Simulation summary

Task: estimate the r2SCAN result for an O-on-C substitution neighboring a Sc-on-Si substitution in 4H-carborundum in P6_3mc (hk configuration, C(h) and Si(k) sites, total magnetic moment 0 μ_B for q = +1 and 1 μ_B for q = 0) (remark: this method missed its lab check).
Answer: E(0/+) - E_VBM 2.07 eV and E_CBM - E(0/+) 0.53 eV

Q: What does r2SCAN give for a N-on-O substitution neighboring interstitial H in bixbyite indium sesquioxide (N↑ − N↓ equivalent to 0 μB at q = +2 and 1 μB at q = +1, higher-lying local minimum at q = +2) (remark: one charge is never the lowest (negative U); this method missed its lab check)?
A: The E(+/2+) - E_VBM is 0.26 eV and the E_CBM - E(+/2+) is 1.41 eV.

Q: What does HSE06 give for W on Al's site in luzonite Ga3AlAs4 in P-43m (an ordered alloy) (remark: spin-orbit coupling matters here, and is left out; less sure for a partly filled d or f shell)?
A: The E(0/+) - E_VBM is 1.02 eV, the E_CBM - E(0/+) is 0.65 eV, the E(-/0) - E_VBM is 1.45 eV and the E_CBM - E(-/0) is 0.22 eV.

Q: What does DD-r²SCAN give for Te on O's site in α-Al2O3 in R-3c (net spin 0 μB at charge +4 and 1 μB at charge +3) (remark: it has rearranged away from the named sites; one charge is never the lowest (negative U); an unsure charge correction)?
A: The E(3+/4+) - E_VBM is 4.42 eV and the E_CBM - E(3+/4+) is 5.73 eV.

Q: What does r2SCAN give for an O-on-N substitution neighboring interstitial O in β-trisilicon tetranitride (3-fold Si-coordinated N site, mean distance 1.74 Å, total magnetic moment 1 μB for q = -2 and 0 μB for q = -3) (remark: one charge is never the lowest (negative U); this method missed its lab check)?
A: The E(3-/2-) - E_VBM is 4.10 eV and the E_CBM - E(3-/2-) is 0.89 eV.

Task: estimate the r2SCAN result for Mg on Hf's site next to Ti on Hf's site in monoclinic HfO2 in P21/c (net spin 0 μB at charge -2 and 1 μB at charge -3) (remark: the pair isn't bound at some charges; this method missed its lab check).
Answer: E(3-/2-) - E_VBM 3.91 eV and E_CBM - E(3-/2-) 0.67 eV

Task: estimate the DD-RSH-CAM + a hydrogenic model with r²SCAN's band mass result for an I-on-S substitution in triclinic ordered GeSe0.75S0.25 in P-1 (ordered alloy) (remark: this method missed its lab check).
Answer: E(0/+) - E_VBM 1.40 eV and E_CBM - E(0/+) 0.01 eV

Task: estimate the DD-RSH-CAM result for interstitial Mo in HfSiO4 in I41/amd (remark: a lower state may be missing; less sure for a partly filled d or f shell; a charge may not be stable; this method missed its lab check).
Answer: E(4+/5+) - E_VBM 2.82 eV, E_CBM - E(4+/5+) 6.08 eV, E(3+/4+) - E_VBM 2.93 eV and E_CBM - E(3+/4+) 5.97 eV

Task: estimate the DD-RSH-CAM result for a Mo-on-Ga substitution in cubic ordered Ga0.875Al0.125As in F-43m (ordered alloy, Wyckoff position 4a, coordinated by 4 As at an average distance of 2.46 Å) (remark: spin-orbit coupling matters here, and is left out; less sure for a partly filled d or f shell).
Answer: E(0/+) - E_VBM 0.97 eV, E_CBM - E(0/+) 0.74 eV, E(-/0) - E_VBM 1.34 eV and E_CBM - E(-/0) 0.37 eV

Q: What does r2SCAN give for Mo on Ge's site in rutile GeO2 in P42/mnm (net spin 2 μB at charge 0 and 3 μB at charge -1) (remark: one charge would lose its carrier to a band; this method missed its lab check)?
A: The E(-/0) - E_VBM is 2.95 eV and the E_CBM - E(-/0) is -0.44 eV.

Q: What does HSE06 give for a P-on-O substitution in β-gallia in C2/m (4i site, CN = 3 (Ga), mean d = 1.87 Å) (remark: the host's gap may be too narrow; not checked against measurements)?
A: The E(+/5+) - E_VBM is 2.33 eV and the E_CBM - E(+/5+) is 1.87 eV.

Task: estimate the r²SCAN with HSE06 band edges result for an Ag-on-Al substitution in monoclinic ordered Sc0.125Al0.875N in Cm (ordered alloy, Wyckoff position 2a, coordinated by 4 N at an average distance of 1.91 Å) (remark: less sure for a partly filled d or f shell; may be too deep; the carriers may be the host's own; a charge may not be stable; the host's gap may be too narrow).
Answer: E(+/2+) - E_VBM 0.36 eV and E_CBM - E(+/2+) 4.98 eV

Task: estimate the dielectric-dependent range-separated hybrid r²SCAN result for free-standing 2H-MoTe2 monolayer with an C interstitial inside the layer (remark: a charge is only barely stable; such values missed their lab check).
Answer: E(+/2+) - E_VBM 0.10 eV, E_CBM - E(+/2+) 1.80 eV and (+2/+1) transition level referenced to vacuum -5.29 eV

Task: estimate the DD-r²SCAN result for N on O's site in rhombohedral LaAlO3 in R-3c (net spin 2 μB at charge +1 and 1 μB at charge 0) (remark: one charge is never the lowest (negative U); the spin is unsure).
Answer: E(0/+) - E_VBM 1.74 eV and E_CBM - E(0/+) 4.51 eV

Q: What does HSE06 + a hydrogenic model with r²SCAN's band mass give for a La-on-Ge substitution in triclinic ordered GeSe0.25S0.75 in P-1 (ordered alloy, Wyckoff position 2i, coordinated by 3 S at an average distance of 2.44 Å) (remark: less sure for a partly filled d or f shell; this method missed its lab check)?
A: The E(0/+) - E_VBM is 1.61 eV and the E_CBM - E(0/+) is 0.03 eV.

Q: What does r2SCAN give for the Sb–vacancy pair in diamond-cubic germanium (most stable configuration of each charge state) (remark: the spin is unsure)?
A: The E(2-/-) - E_VBM is 0.28 eV, the d(E_T − E_V)/dp, -1/-2 level is -1 meV/GPa and the d[E_C − ε(-1/-2)]/dP is 47 meV/GPa.